ZnSnAsP (R3m)
functional: r2SCAN with spin–orbit coupling
remark: The undoped crystal's own electrons and holes change the coefficient by 10 μV/K or more up to 10¹⁹ per cm³ at 600 K and up to 10¹⁹ at 900 K, and the second set's often at heavier doping and lower temperature too. Those values, of which some even have their sign reversed, hang on the gap, and on giving electrons and holes the same relaxation time. r2SCAN usually makes a gap too narrow. HSE06 gives these bands a gap of 0.57 eV
undoped conductivity over relaxation time (a, 300 K): 0.016 ×10¹⁸ per Ω m s
undoped conductivity over relaxation time (a, 600 K): 0.38 ×10¹⁸ per Ω m s
undoped conductivity over relaxation time (a, 900 K): 1.6 ×10¹⁸ per Ω m s
undoped conductivity over relaxation time (c, 300 K): 0.0092 ×10¹⁸ per Ω m s
undoped conductivity over relaxation time (c, 600 K): 0.24 ×10¹⁸ per Ω m s
undoped conductivity over relaxation time (c, 900 K): 1.1 ×10¹⁸ per Ω m s

AgMnP2S6 (No. 5)
functional: r2SCAN+rVV10
remark: has imaginary modes
most imaginary phonon frequency: -25 cm-1